## PbMnCl₂I₂ (space group P2/m, no. 10)
MACE-MPA-0+D3(BJ) (machine-learned potential) results
bulk modulus: 18 GPa

## ordered Sn₀.₇₅Si₀.₂₅ (space group Fmm2, no. 42)
r2SCAN results
VRH shear modulus G: 25.19 GPa
Hill Young's modulus EH: 64.14 GPa
ΔE_mix vs. I4/mmm Si and I4/mmm Sn: 92.39 meV atom⁻¹

## NiSi2 (space group Fm-3m), (110) surface, 9.5 Å film
MACE-MPA-0 (machine-learned potential) results
E_surf: 1.17 J/m²

## SnPtSSe₃ (space group P3m1, no. 156), neutral Pt vacancy defect, vs. pure elements, 24 atoms/cell
PET-OMAD-S (machine-learned potential) results
remark: doubtful: it includes the strain energy of another functional's geometry
E_f: 3.10 eV